| Crystal | Space group | Theory | Remark | Highest Γ-point phonon frequency [cm-1] |
|---|---|---|---|---|
| Zr₄Cu₃In | P4/mmm | SevenNet-0 (machine-learned potential) | without LO-TO splitting | 176 |